Simulation summary

We ran DFT (PBE) on a freestanding sheet of ordered CrBr₀.₅Cl₂.₅ and found that its maximum local spin moment is 3.110 μ_B. We ran r2SCAN meta-GGA on a neutral missing Se atom in Na₂SeO₄ (sodium selenate) (space group Fddd, #70) (28-atom host supercell) (remark: doubtful) and found that its maximum local spin moment is 1.280 μ_B. We ran DFT (PBEsol) on ordered MnTe₀.₅Se₀.₅ (space group R3̄m, #166) and found that its maximum local spin moment is 3.883 μ_B. We ran r2SCAN+rVV10 on the (110) facet of EuB₆ (europium hexaboride) (space group Pm3̄m, #221) (slab thickness = 8.8 Å) and found that its maximum local spin moment is 6.709 μ_B.